DFT results

Crystal & Symmetry & Case & Method & Remark & Surface energy [J/m²] \\
\hline
NaTa(BO3)2 & R-3 & (0001) surface & r2SCAN & may be polar & 1.13 \\
(20-1)-oriented NaCoTiO4 surface & P21/m, no. 11 & non-spin-polarized & r2SCAN & - & 1.16 \\
Cu2PtSiSe4 & I-42m & (213) surface & r2SCAN & - & 0.23 \\
(001)-oriented ordered GaSe0.5S0.5 surface & Pmn21, no. 31 & - & r²SCAN+rVV10 & perhaps lowered by a distortion & 0.49 \\
(130)-oriented Ni3GeN surface & Cmcm, no. 63 & non-spin-polarized & PBEsol & - & 0.63 \\
(130)-oriented Hg2CdSeS2 surface & Imm2, no. 44 & - & r2SCAN & - & 0.29 \\
(01-15)-oriented Ba2InPaO6 surface & R-3, no. 148 & - & r2SCAN & - & 1.17 \\
TaPt2S4 & C2/m & (001) surface & r²SCAN+rVV10 & - & 0.17 \\